When I41md NbAs(101) on Cmcm NbB(010) is calculated with r²SCAN+rVV10, the work of separation W_sep is 4.00 J m-2, the smallest cross-interface atomic separation is 2.27 angstrom and the contact potential difference Φ(NbAs) − Φ(NbB) is 0.361 eV.
We ran HSE06 + SOC on AlAs0.8125P0.1875/In0.25Al0.75As grown on AlAs0.8125P0.1875(001) and found that its conduction band offset ΔEc (positive if lower in AlAs0.8125P0.1875) is 0.117 eV, its valence band offset ΔEv (positive if lower in In0.25Al0.75As) is -0.355 eV, its computed energy gap of AlAs0.8125P0.1875 is 1.99 eV and its computed energy gap of In0.25Al0.75As is 1.75 eV.
We ran r²SCAN+rVV10 on cubic La2O3(110) covered by rhombohedral NaHoS2(10-14) and found that its work of separation W_sep is 1.13 J m-2, its smallest cross-interface atomic separation is 2.14 angstrom and its dipole potential step across the interface is 2.15 eV.
When P6/mmm YSi2(11-20) on Im-3m Fe(111) is calculated with r²SCAN+rVV10, the work of separation W_sep is 3.67 J m-2, the smallest cross-interface atomic separation is 2.31 angstrom and the contact potential difference Φ(YSi2) − Φ(Fe) is -0.0359 eV.